{"compound": "gaseous As(NEt2)2(OH)", "system": "name: bis(diethylamino)(hydroxy)arsine", "method": "G0W0@ωB97X-D3(BJ)//ωB97X-D3(BJ)", "binding energy of occupied level 19, counted from the highest, with levels of like energy grouped [eV]": 18.1, "binding energy of occupied level 20, counted from the highest, with levels of like energy grouped [eV]": 18.9}
{"compound": "gaseous IrOI2", "system": "name: diiodooxoiridium", "method": "G0W0@ωB97X-D3(BJ)//ωB97X-D3(BJ)", "remark": "not checked against measurements", "binding energy of occupied level 19, counted from the highest, with levels of like energy grouped [eV]": 15.7, "binding energy of occupied level 20, counted from the highest, with levels of like energy grouped [eV]": 21.7, "binding energy of occupied level 21, counted from the highest, with levels of like energy grouped [eV]": 29.4, "binding energy of occupied level 22, counted from the highest, with levels of like energy grouped [eV]": 30.3}
{"compound": "gaseous CoCp(chd)", "system": "name: (1,3-cyclohexadiene)(cyclopentadienyl)cobalt", "method": "G0W0@ωB97X-D3(BJ)//ωB97X-D3(BJ)", "remark": "not checked against measurements", "binding energy of occupied level 19, counted from the highest, with levels of like energy grouped [eV]": 17.5, "binding energy of occupied level 20, counted from the highest, with levels of like energy grouped [eV]": 17.9, "binding energy of occupied level 21, counted from the highest, with levels of like energy grouped [eV]": 19.2, "binding energy of occupied level 22, counted from the highest, with levels of like energy grouped [eV]": 19.7, "binding energy of occupied level 23, counted from the highest, with levels of like energy grouped [eV]": 22.4, "binding energy of occupied level 24, counted from the highest, with levels of like energy grouped [eV]": 22.9}